First-principles data

the dication [Ti(H₃SiO₄)₂(H₂O)₄]²⁺ in water (octahedral, singlet, ligand bound by 2 O, protonated at O ×6; ligand, in any protonation state: silicate) was studied in B3LYP-D4/C-PCM with no outer waters, where its bond length from Ti to the ligand's O equals 1.789 Å, its shortest bond length from Ti to water equals 2.053 Å and its longest bond length from Ti to water equals 2.109 Å.